DFT results

## Bi$_2$Sr$_2$O$_2$S$_3$ (C2/m)
DFT-r2SCAN results
modulus of rigidity (G): 25 GPa
elastic modulus (E): 63 GPa

## GaCdAgTe$_3$ (I-42d)
r2SCAN+rVV10 results
modulus of rigidity (G): 16 GPa
elastic modulus (E): 42 GPa

## BiCuS (P1)
DFT-r2SCAN results
modulus of rigidity (G): 12 GPa
elastic modulus (E): 33 GPa

## RuLaSiN (P4/nmm)
DFT-r2SCAN results
modulus of rigidity (G): 67 GPa
elastic modulus (E): 177 GPa

## Hf2ZnSb3 (P-4m2)
DFT-r2SCAN results
modulus of rigidity (G): 55 GPa
elastic modulus (E): 138 GPa

## CsCo3O6 (Cmcm)
DFT-r2SCAN results
modulus of rigidity (G): 31 GPa
elastic modulus (E): 81 GPa

## Os3PtAl4 (P4/mmm)
DFT-r2SCAN results
modulus of rigidity (G): 110 GPa
elastic modulus (E): 286 GPa

## La$_6$P$_2$Se$_3$S (C2/m)
DFT-r2SCAN results
modulus of rigidity (G): 42 GPa
elastic modulus (E): 106 GPa

## MgCa$_3$O$_4$ (Cmmm)
DFT-r2SCAN results
modulus of rigidity (G): 84 GPa
elastic modulus (E): 205 GPa

## Y$_6$SbSe$_4$ (Cmcm)
r2SCAN+rVV10 results
modulus of rigidity (G): 39 GPa
elastic modulus (E): 100 GPa

## TaBi$_7$Si$_8$O$_{28}$ (P1)
DFT-r2SCAN results
modulus of rigidity (G): 35 GPa
elastic modulus (E): 93 GPa

## NiSc$_3$Si$_2$ (Pnma)
DFT-r2SCAN results
modulus of rigidity (G): 57 GPa
elastic modulus (E): 143 GPa

## ordered GeTe$_{0.5}$Se$_{0.5}$ (Pm)
DFT-r2SCAN results
modulus of rigidity (G): 21 GPa
elastic modulus (E): 51 GPa

## orthorhombic antiperovskite Sr$_3$SiO
r2SCAN+rVV10 results
modulus of rigidity (G): 37 GPa
elastic modulus (E): 90 GPa

## Ga3AlN4 (Pmn21)
DFT-r2SCAN results
modulus of rigidity (G): 118 GPa
elastic modulus (E): 297 GPa

## PtTa$_{18}$Ge$_{11}$ (C2)
DFT-r2SCAN results
modulus of rigidity (G): 97 GPa
elastic modulus (E): 253 GPa

## AlCdCuTe$_3$ (I-42d)
r2SCAN+rVV10 results
modulus of rigidity (G): 21 GPa
elastic modulus (E): 55 GPa

## Ba2VSe4 (P21/m)
DFT-r2SCAN results
modulus of rigidity (G): 12 GPa
elastic modulus (E): 32 GPa

## GaKGeSe$_4$ (Pnnm)
r2SCAN+rVV10 results
modulus of rigidity (G): 12 GPa
elastic modulus (E): 30 GPa

## YSc2Sb (Cmcm)
r2SCAN+rVV10 results
modulus of rigidity (G): 45 GPa
elastic modulus (E): 111 GPa

## Sr$_2$SBr$_2$ (P-3m1)
r2SCAN+rVV10 results
modulus of rigidity (G): 12 GPa
elastic modulus (E): 31 GPa

## Cs2Li2P2Se6 (P21/c)
DFT-r2SCAN results
modulus of rigidity (G): 6 GPa
elastic modulus (E): 16 GPa

## Zr5Sn2C3 (R-3m)
DFT-PBEsol results
modulus of rigidity (G): 102 GPa
elastic modulus (E): 251 GPa

## Ni$_4$CaB$_4$ (P4$_2$/n)
DFT-r2SCAN results
modulus of rigidity (G): 80 GPa
elastic modulus (E): 211 GPa

## Pb2CdI6 (P-31m)
r2SCAN+rVV10 results
modulus of rigidity (G): 7 GPa
elastic modulus (E): 18 GPa

## SrIr4B4 (P42/n)
DFT-r2SCAN results
modulus of rigidity (G): 86 GPa
elastic modulus (E): 230 GPa

## AgMg$_2$Sc$_2$ (I4/mmm)
DFT-r2SCAN results
modulus of rigidity (G): 31 GPa
elastic modulus (E): 80 GPa

## Sc$_2$BiO$_2$ (I4/mmm)
r2SCAN+rVV10 results
modulus of rigidity (G): 38 GPa
elastic modulus (E): 100 GPa

## V$_4$O$_9$ (Pnma)
r2SCAN+U results
modulus of rigidity (G): 46 GPa
elastic modulus (E): 123 GPa

## Mg$_2$Ge$_3$O$_8$ (P6$_3$mc)
r2SCAN+rVV10 results
modulus of rigidity (G): 79 GPa
elastic modulus (E): 205 GPa

## L12 ZnPt$_3$ (Pm-3m)
DFT-r2SCAN results
modulus of rigidity (G): 72 GPa
elastic modulus (E): 196 GPa

## LaPt3Al2 (P6/mmm)
DFT-r2SCAN results
modulus of rigidity (G): 80 GPa
elastic modulus (E): 207 GPa